Calculated properties

HSE06@PBE gives HfSiO4 [P21/c] a calculated smallest direct gap of 5.030 eV.